{"formula": "rhombohedral KIBr2", "sg": "R-3m, No. 166", "xc": "PET-OMAD-S+D3(BJ) (machine-learned potential)", "remark": "without LO-TO splitting", "highest optical phonon frequency at Γ [cm⁻¹]": 174}
{"formula": "tetragonal Cd3HgSe4", "sg": "I-42m, No. 121", "xc": "DFT-LDA", "remark": "without LO-TO splitting", "highest optical phonon frequency at Γ [cm⁻¹]": 200}
{"formula": "trigonal Sn3Pt2S8Se2", "sg": "P3m1, No. 156", "case": "-1% uniaxial deformation along [11-20]", "xc": "PET-OMat-S+D3(BJ) (machine-learned potential)", "remark": "without LO-TO splitting", "highest optical phonon frequency at Γ [cm⁻¹]": 349}
{"formula": "triclinic Ru4Al3In9", "sg": "P1, No. 1", "xc": "r2SCAN meta-GGA", "remark": "without LO-TO splitting", "highest optical phonon frequency at Γ [cm⁻¹]": 350}